tetragonal intermetallic Al3Nb (I4/mmm, no. 139), N at an interstitial site paired with a vacant Al site, Al(2b) vacancy in the D0₂₂ phase by PBEsol + defect scattering theory (remark: not checked against measurements; only the initial slope, as a whole at.% may add far less; may not be converged with the cell's size) -> average residual resistivity per at.% over crystal directions, dilute limit 45.1 μΩ cm per at.%
trigonal intermetallic Ni2Al3 (P-3m1, no. 164), W at an interstitial site paired with a vacant Ni site, in a hole beside the vacant site by r2SCAN + defect scattering theory (remark: not checked against measurements) -> average residual resistivity per at.% over crystal directions, dilute limit 52.9 μΩ cm per at.%, dρ_0,a/dc (c → 0) 41.7 μΩ cm per at.%, specific residual resistivity along the c axis (dilute limit) 75.3 μΩ cm per at.%
trigonal intermetallic Pd2Al3 (P-3m1, no. 164), N at a vacancy of Pd near Pd on Al's site, replacing one 1a Al atom by RPBE + defect scattering theory (remark: not checked against measurements; probably only metastable against splitting into two defects) -> average residual resistivity per at.% over crystal directions, dilute limit 39.5 μΩ cm per at.%
TiSi (Pnma), interstitial H next to a vacancy of Ti by LAK + defect scattering theory (remark: not checked against measurements; only the initial slope, as a whole at.% may add far less) -> average residual resistivity per at.% over crystal directions, dilute limit 101 μΩ cm per at.%